Formula & Space group & System & Method & Remark & ΔE_sub [eV] \\
\hline
chalcopyrite AgAlS2 & I-42d & Al-site W, 1 of 10 replaced & PBEsol & - & 4.33 \\
tetragonal SrNbNO2 & P4mm & N-site As, 1 of 8 replaced & r²SCAN & - & 2.37 \\
TiS3 & P21/m & Hf substituting for Ti, 1 in 8 & rev-vdW-DF2 & - & -0.74 \\
orthorhombic CaAg2 & Imma & Ca-site Zr, 1 of 8 replaced & mBEEF & doubtful: it includes the strain energy of another functional's geometry & 1.84 \\
tetragonal La2Pd2Pb & P4/mbm & Pb-site Al, 1 of 6 replaced & r²SCAN & - & 0.53 \\
tetragonal SrLa5In4 & P4/mmm & In-site Cd (site 2 of 2), 1 of 16 replaced & optPBE-vdW & doubtful: it includes the strain energy of another functional's geometry & 0.26 \\
Na2NbF6 & P42/mnm & Sn substituting for Nb, 1 in 4 & r²SCAN & doubtful & 1.87 \\
chalcopyrite ZnSnN2 & I-42d & N-site Se, 1 of 16 replaced & r2SCAN+D3(BJ)-ATM & - & 1.22 \\
cubic Rb2NaTlF6 & Fm-3m & Tl-site Sn, 1 of 4 replaced & r²SCAN & - & -1.99 \\
triclinic Pd5Se2 & P-1 & Se-site S, 1 of 8 replaced & HSE06 & doubtful: it includes the strain energy of another functional's geometry & 0.04 \\
MgCu4In & F-43m & Zn substituting for In, 1 in 4 & r2SCAN+rVV10 & - & 0.50 \\
rhombohedral AlB4P3As2 & R3m & P-site Ge (site 1 of 3), 1 of 12 replaced & LDA & doubtful: it includes the strain energy of another functional's geometry & 1.35 \\
hexagonal SrCaNi4Sn2 & P-6m2 & Sn-site Ga, 1 of 8 replaced & BEEF-vdW & doubtful: it includes the strain energy of another functional's geometry & 0.00 \\
cubic MoFe4Pt & F-43m & Mo-site Mn, 1 of 4 replaced & AM05 & doubtful: it includes the strain energy of another functional's geometry & 1.60 \\
rhombohedral Zr2V3Al & R-3m & Al-site Zn, 1 of 4 replaced & PBEsol & - & 0.44 \\
orthorhombic Sr2Au3Ga4Bi & C222 & Au-site Zn (5-fold site), 1 of 9 replaced & PET-MAD-S 1.6 (machine-learned potential) & - & 0.69 \\